OFR2 predicts that CoAg3Ti3Al [C222] (remark: doubtful) has a magnetic moment per atom of 0.28 μ_B/atom.
r²SCAN gives the Ti-Nb-Ru-Co compound Ti₃NbRu₃Co [P4mm] a magnetic moment per atom of 0.23 μ_B/atom.
r²SCAN predicts that Co4Pt3Mn2 [C2/m] (-1.2% biaxial strain in the (001) plane) has a magnetic moment per atom of 1.80 μ_B/atom.
MVS predicts that the Ru-Pt-Cu-Al compound RuPtCuAl [F-43m] (remark: doubtful) has a magnetic moment per atom of 0.26 μ_B/atom.
PBEsol gives the Au-Co-In compound Au₃CoIn₂ [P3m1] a magnetic moment per atom of 0.24 μ_B/atom.
vdW-DF2 gives the barium manganese germanide BaMn₂Ge₂ [I4/mmm] (spins ferromagnetic) a magnetic moment per atom of 0.91 μ_B/atom.
OFR2 gives TiCoGe [P-62m] (+0.8% uniaxial strain along [0001]) a magnetic moment per atom of 0.08 μ_B/atom.
HISS gives the tungsten ruthenium nickel germanide WRuNi₂Ge₂ [P4mm] a magnetic moment per atom of 0.33 μ_B/atom.